Simulation summary

Compound  Space group  System  Functional  Remark  Result
Nb3AlC  Cmcm  interstitial N  r2SCAN  -  Eb of one added N atom 1.04 eV; volume occupied by a single inserted N atom 6.3 Å3; change in total magnetic moment of the cell on adding one N atom 0.00 μB
Y7InCr8Te8O48  P-1  (01-1-2) surface  r2SCAN+U  may be polar  surface formation energy 1.33 J m-2